DFT results

formula; case; functional; remark; result
antipolar orthorhombic (Pbca) Hf0.5Zr0.5O2 with N on 6.25% of the anion sites and compensating vacancies on 3.12% of the O sites; stress-free, one quasi-random Hf16Zr16O58N4 cell; HSE06 on r²SCAN+rVV10 geometries; not checked against measurements; "highest occupied level relative to that of the polar Pca2_1 phase, aligned at the anions 0.29 eV; lowest unoccupied level relative to that of the polar Pca21 phase, aligned at the anions -0.22 eV"
sapphire (Al2O3); Si_Al–V_Al complex, charge 0, spin 1, about C1 symmetry, nucleus: O with 3 Al at 1.87 to 1.94 Å, with the most spin, mean of 2 alike; DD-PBE0 on HSE06 geometries; -; "a_iso(¹⁷O) -28.8 MHz; oxygen-17 anisotropic hyperfine constant b, defined by A∥ = a + 2b -63.8 MHz; C_Q(¹⁷O) -13.9 MHz; Voronoi spin population of the atom 0.826 electrons"
a-InGaZnO4 obtained at a quenching rate of 3 K ps⁻¹; O atom (neighbours In at 2.06 Å (which has 6 O), In at 2.07 Å (5 O), In at 2.09 Å (5 O)), pristine, quenched model 2, 1 eV broadening, energies calibrated against the measured ZnO peak; r²SCAN with half a core hole; "such values missed their lab check; a learned potential made the glass"; "O K-edge XANES onset energy at σ = 0.25 Mb 531.29 eV; center of gravity of the O K-edge absorption from 528 to 548 eV 538.60 eV; energy of the 1st of 5 peaks in the oxygen K-edge X-ray absorption spectrum 532.7 eV; energy of the 2nd of 5 maxima in the oxygen K-edge X-ray absorption spectrum 535.0 eV; O K-edge absorption peak energy (3rd of 5 peaks) 538.4 eV; energy position of peak 4 of 5 in the O K-edge X-ray absorption near-edge structure 541.9 eV"
ruthenium interstitial in amorphous Zn2SiO4; charge state q = -1, electron chemical potential at midgap, average over the cells' most stable sites; DFT-r2SCAN; "not checked against measurements; a learned potential made the glass; charge or spin leaves the guest in some cells"; "formation energy in the Ru-rich limit (bulk Ru reference) 4.70 eV; E_sol (ref. free Ru atom) -1.57 eV"
WCl5 on α-cristobalite SiO2(101) with 2.4 trimethylsiloxy and 2.4 OH groups per nm²; molecular adsorption, coverage 0.61 nm⁻²; RPBE-D3//r²SCAN+rVV10; "not checked against measurements; distant slab atoms move, so it may depend on the cell's size; one of several forms of this termination"; adsorption energy E_ads (negative = exothermic) -0.56 eV
fluorinated (-111)-oriented slab of monoclinic ZrO2 with 18.0 × 10¹⁴ fluorine atoms per cm²; reaction Zr* + 4 F* + HNMe2(g) → Zr vacancy + ZrF3(NMe2)(g) + HF(g) at a top Zr atom (originally bonded to already come out onto the surface, 6.4 Å from its site, and has 6 F), 1.33 nm² cell of a rebuilt version of the surface; RPBE//r²SCAN+rVV10; "r2SCAN+rVV10 missed its lab check on which materials etch; the surface has many rebuilt forms, and lower ones may exist; the surface is metastable, as it has a lower form"; overall reaction energy per atom removed 2.10 eV
Sc-doped m-HfO2 (P21/c), 12.5 cat% Sc, with 3.12% compensating O vacancies; lattice-matched to the polar phase's (111) plane under +2% biaxial strain, own minimum-energy orientation, cation disorder from a single Hf28Sc4O62 SQS; HSE06 on r²SCAN+rVV10 geometries; not checked against measurements; calculated band gap (counting any defect levels) 5.17 eV
F-terminated β-Ga2O3(010) (11.6 F/nm²); ligand transfer F* + AlCl3 → Cl* + AlFCl2, which hands Cl to a top Ga atom (originally bonded to 3 F and 2 O), A = 1.37 nm² per surface cell; RPBE//r²SCAN+rVV10; "r2SCAN+rVV10 missed its lab check on barriers; a higher saddle may lie on the way; the surface is metastable, as it has a lower form"; "E(TS) − E(adsorbed state) 1.03 eV; transition-state energy vs. reactants at infinite separation -0.03 eV; backward barrier from the adsorbed product state 0.66 eV; overall activation barrier including product desorption (maximum energy increase from any state to a subsequent one) 1.03 eV"